Calculated properties

At the rev-vdW-DF2 level, MoCp(CO)2(NO) adsorbed on Mo(321) precovered with 10.8 NH per nm² (1.67 nm² cell) (remark: the surface itself rearranges; an adsorbed state may be short-lived; it may split as it lands) shows a Mo-N bond length within the adsorbate of 1.94 Å and a N-O bond length within the adsorbate of 1.30 Å.